When a free pair of neutral hydrogen and lithium atoms (state: lowest found, energy reference: free atoms) is calculated with scalar-relativistic ωB97M-V (remark: not checked against measurements), the potential energy of interaction with the atoms 0.6 Å apart is 11.53 eV, the potential energy of interaction with the atoms 0.7 Å apart is 6.889 eV, the potential energy of interaction with the atoms 0.8 Å apart is 3.681 eV, the potential energy of interaction with the atoms 0.9 Å apart is 1.462 eV, the potential energy of interaction with the atoms 1 Å apart is -0.060 eV and the potential energy of interaction with the atoms 1.1 Å apart is -1.087 eV.